DFT results

At the r2SCAN level, Be$_3$MgO$_4$ (I$\bar{4}$2m, No. 121) shows a volume per atom of 7.9 Å^3/atom.
According to r2SCAN, BiGaOs$_2$Hf$_3$ (I4/mmm, No. 139) has a volume per atom of 19.8 Å^3/atom.
According to HSE06+D3, BiCuF8 (P21/c) has a volume per atom of 13.8 Å^3/atom.
At the r2SCANh level, Ta$_{15}$Au$_2$Li$_7$O$_{44}$ (P1, No. 1) shows a volume per atom of 11.9 Å^3/atom.